When hexagonal Cu3MnScHfO6 (P6322, no. 182) is calculated with r2SCAN+U, the density is 6.00 g/cm³ and the energy above competing phases is 54 meV/atom.
When trigonal Mn4Fe3Sb3 (P-3m1, no. 164) is calculated with r2SCAN+rVV10, the density is 7.11 g/cm³, the energy above competing phases is 69 meV/atom, the cohesive energy is 3.78 eV/atom and the states at Fermi level is 0.60 per eV per atom.
We ran r2SCAN+rVV10 on monoclinic SnSiO4 (P21, no. 4) and found that its density is 4.82 g/cm³, its energy above competing phases is 56 meV/atom and its cohesive energy is 5.73 eV/atom.
We ran r2SCAN+rVV10 on monoclinic Sb2SiS5 (C2/c, no. 15) and found that its density is 3.56 g/cm³, its energy above competing phases is 64 meV/atom and its cohesive energy is 3.64 eV/atom.
As measured, AlAs (F-43m) has a cohesive energy of 3.78 eV per atom (bulk 3D crystal). As measured, AlAs (zincblende, F-43m) has a density of 3.76 g/cm³. When NiAs-type AlAs (P63/mmc, no. 194) (treated as non-magnetic) is calculated with r2SCAN+rVV10, the density is 4.71 g/cm³, the cohesive energy is 3.72 eV/atom and the states at Fermi level is 0.14 per eV per atom.
When monoclinic La2MgNiO5 (P21/m, no. 11) is calculated with r2SCAN+U, the density is 6.04 g/cm³.
When triclinic LuFe2CrO6 (P1, no. 1) is calculated with r2SCAN+U, the density is 6.83 g/cm³ and the energy above competing phases is 39 meV/atom.
We ran r2SCAN+U on FePdF6 (C2/c) and found that its density is 4.54 g/cm³.
We ran r2SCAN+rVV10 on VBSeS3 (C2/m) and found that its density is 3.48 g/cm³, its energy above competing phases is 30 meV/atom, its cohesive energy is 4.55 eV/atom and its states at Fermi level is 0.17 per eV per atom.
When orthorhombic Sr2TaP2 (Pnma, no. 62) is calculated with DFT-r2SCAN, the density is 5.29 g/cm³, the energy above competing phases is 88 meV/atom, the cohesive energy is 4.72 eV/atom and the states at Fermi level is 0.13 per eV per atom.
We ran DFT-r2SCAN on Y2CoTi2N5 (C2/m) and found that its density is 5.78 g/cm³, its energy above competing phases is 123 meV/atom, its cohesive energy is 6.10 eV/atom and its states at Fermi level is 0.09 per eV per atom.
When tetragonal MgTiNb2 (P4/nmm, no. 129) (treated as non-magnetic) is calculated with DFT-r2SCAN, the density is 5.74 g/cm³, the cohesive energy is 4.66 eV/atom and the states at Fermi level is 1.132 per eV per atom.